DFT results

At the DFT (r2SCAN) level, Zn2SSe in R-3m shows a near-Fermi-level density of states (DOS, window half-width ≈ 0.2 eV) of 0.127 states/eV per atom.
According to optB88-vdW, ordered W0.5Mo0.5N in P-6m2, no. 187 (sheared by +3.6% between the [1-100] and [0001] axes) has a near-Fermi-level density of states (DOS, window half-width ≈ 0.2 eV) of 0.438 states/eV per atom.
According to optB86b-vdW, α-MoSi2 in I4/mmm (+2% biaxial strain in the (110) plane, other dimensions held) has a near-Fermi-level density of states (DOS, window half-width ≈ 0.2 eV) of 0.096 states/eV per atom.
At the DFT (PBE) level, HfTa3C2O2 in P3m1, no. 156 (lattice fixed to that of HfTa3C2N2) shows a near-Fermi-level density of states (DOS, window half-width ≈ 0.2 eV) of 0.705 states/eV per atom.
At the DFT (PBE) level, AgSn in P4/mmm, no. 123 shows a near-Fermi-level density of states (DOS, window half-width ≈ 0.2 eV) of 0.386 states/eV per atom and a mean Fermi speed of 11.50 10⁵ m/s.
At the rev-vdW-DF2 level, HfVS4 in P-3m1, no. 164 (under biaxial strain of -3.6% in the (0001) plane, other dimensions fixed) (remark: doubtful) shows a near-Fermi-level density of states (DOS, window half-width ≈ 0.2 eV) of 0.327 states/eV per atom, a largest local magnetic moment (spin contribution) of 0.829 μ_B and a total energy per atom referenced to zero strain of 28.40 meV/atom.
At the DFT (PBEsol) level, Ta3Li in Pm-3n, no. 223 shows a near-Fermi-level density of states (DOS, window half-width ≈ 0.2 eV) of 1.202 states/eV per atom.
At the DFT (PBE) level, InP in P-6m2, no. 187 shows a near-Fermi-level density of states (DOS, window half-width ≈ 0.2 eV) of 0.505 states/eV per atom, a mean Fermi speed of 8.170 10⁵ m/s and a ΔE relative to the WZ phase of 401.9 meV/atom.
At the DFT (PBE) level, SrCd3Se4 in Pm-3m, no. 221 (remark: doubtful) shows a near-Fermi-level density of states (DOS, window half-width ≈ 0.2 eV) of 0.139 states/eV per atom.
At the PW91 level, VTaC2 in R-3m, no. 166 shows a near-Fermi-level density of states (DOS, window half-width ≈ 0.2 eV) of 0.425 states/eV per atom and a mean Fermi speed of 4.730 10⁵ m/s.
At the DFT (PBE) level, ordered Ti0.5Zr0.5N in P-6m2, no. 187 shows a near-Fermi-level density of states (DOS, window half-width ≈ 0.2 eV) of 0.295 states/eV per atom and a mean Fermi speed of 4.775 10⁵ m/s.
At the vdW-DF2 level, Zr2TiN2O in I4/mmm, no. 139 shows a near-Fermi-level density of states (DOS, window half-width ≈ 0.2 eV) of 0.521 states/eV per atom.
At the DFT (r2SCAN) level, PdAgSn2Al2 in P-6m2, no. 187 shows a near-Fermi-level density of states (DOS, window half-width ≈ 0.2 eV) of 0.312 states/eV per atom.
At the DFT (PBE) level, Rh3Cu3Al2 in R-3m, no. 166 (under 8 GPa) shows a near-Fermi-level density of states (DOS, window half-width ≈ 0.2 eV) of 0.716 states/eV per atom.
At the WC level, TaOTe in Pmn21, no. 31 (under 2.5 GPa) shows a near-Fermi-level density of states (DOS, window half-width ≈ 0.2 eV) of 0.591 states/eV per atom.
At the DFT (LDA) level, NbWCN in Pmm2, no. 25 (-3% (010) biaxial strain) shows a near-Fermi-level density of states (DOS, window half-width ≈ 0.2 eV) of 0.120 states/eV per atom.